Crystal  System  Method  Remark  Shortest Si-Se distance (Si with 5 neighbors) [Å]  Longest Si-Se distance (Si with 5 neighbors) [Å]
single-layer SiSe with the SnS-type structure  optimized after seeding polar displacements  r²SCAN+rVV10  not checked against measurements; another form is lower than the polar one  2.44  3.62